transition-state theory on HSE06-D3(BJ)//r2SCAN+rVV10 run on methyl-terminated amorphous SiO2 with residual OH (2.8 Si-CH3 and 1.4 OH per nm²), a model of SiOCH, reaction CoCp(CO)2 → Co(C5H5)(CO)* + CO (CoCp(CO)2 = dicarbonyl(cyclopentadienyl)cobalt) at a full inhibitor layer of bis(dimethylamino)dimethylsilane (bound by SiMe2(NMe2)2 + H* → SiC4H12N* + C2H7N; 0.7 per nm²), 1.45 nm² surface unit cell, gas-phase pressure of 10 Pa (remark: not checked against measurements; its electronic state is in doubt; one patch of a glass that a learned potential made; the slab may have a lower form; with estimated vibrations) finished: log10 of the rate constant of the reaction from the adsorbed state in s⁻¹ (250 °C) = -9.6